Formula & Space group & Case & Method & Remark & Result \\
\hline
zinc-blende GaP & F-43m & interstitial P, net spin 0 μB at charge +1 and 1 μB at charge 0, in a metastable form at charge +1 & HSE06 hybrid DFT & such barriers missed their lab check, and real ones can be far lower & height of the crossing point above the initial-state minimum in the configuration coordinate diagram, hole capture at q = 0 0.07 eV; non-radiative hole-capture barrier by Marcus theory, starting from charge state 0 0.04 eV \\
diamond cubic Si & Fd-3m & fluorine–bismuth complex (F_i–Bi_Si), net spin 0 μB at charge +2 and 1 μB at charge +1 & r2SCAN meta-GGA & one charge is never the lowest (negative U); the pair isn't bound at some charges; such barriers missed their lab check, and real ones can be far lower & height of the crossing point above the initial-state minimum in the configuration coordinate diagram, hole capture at q = +1 0.36 eV \\
anatase (TiO2) & - & titanium monovacancy (VTi), net spin 1 μB at charge -1 and 0 μB at charge -2, in a metastable form at charge -2 & DD-r2SCAN & one charge is never the lowest (negative U); the host also self-traps holes; from an extrapolated curve; such barriers missed their lab check, and real ones can be far lower & height of the crossing point above the initial-state minimum in the configuration coordinate diagram, hole capture at q = -2 0.16 eV \\
4H-SiC & P63mc & Mg on Si's site next to interstitial F, on the hexagonal site of Si, net spin 1 μB at charge -2 and 0 μB at charge -3 & DD-r2SCAN & one charge is never the lowest (negative U); the pair isn't bound at some charges; from an extrapolated curve; such barriers missed their lab check, and real ones can be far lower & height of the crossing point above the initial-state minimum in the configuration coordinate diagram, hole capture at q = -3 1.86 eV \\
α-Al2O3 & - & vacancy–carbon complex (VO–CO), net spin 1 μB at charge -1 and 0 μB at charge -2, in a metastable form at charge -1 & r2SCAN meta-GGA & such barriers missed their lab check, and real ones can be far lower & electron capture barrier Eb (classical, CCD, initial charge state q = -1) 0.53 eV; electron capture barrier from Marcus theory (initial charge state -1) 0.56 eV; non-radiative hole-capture barrier by Marcus theory, starting from charge state -2 1.50 eV \\
β-Ga2O3 & - & vacancy–calcium complex (VGa–CaGa), on the Ga site with 4 O neighbours at a mean 1.84 Å and the Ga site with 6 O neighbours at a mean 2.00 Å, net spin 0 μB at charge -2 and 1 μB at charge -3, in a metastable form at charge -2 & HISS & one charge is never the lowest (negative U); may be a broken-symmetry spin state; the pair isn't bound at some charges; an unsure charge correction; the host also self-traps holes; from an extrapolated curve; such barriers missed their lab check, and real ones can be far lower & height of the crossing point above the initial-state minimum in the configuration coordinate diagram, hole capture at q = -3 0.16 eV \\
bixbyite In2O3 & Ia-3 & Mg on In's site next to a vacancy of In, on the In site with 6 O neighbours at a mean 2.18 Å and the In site with 6 O neighbours at a mean 2.19 Å, net spin 3 μB at charge +1 and 2 μB at charge 0 & DD-r2SCAN & the same atoms are lower as another defect; the carrier changes its orbital on the way; the host also self-traps holes; from an extrapolated curve; such barriers missed their lab check, and real ones can be far lower & height of the crossing point above the initial-state minimum in the configuration coordinate diagram, hole capture at q = 0 0.02 eV \\
HfSiO4 & I41/amd & fluorine substituting for oxygen (FO), net spin 0 μB at charge +1 and 1 μB at charge 0 & r2SCAN meta-GGA & one charge is never the lowest (negative U); the carrier changes its orbital on the way; one vibration describes it poorly; such barriers missed their lab check, and real ones can be far lower & height of the crossing point above the initial-state minimum in the configuration coordinate diagram, hole capture at q = 0 1.29 eV \\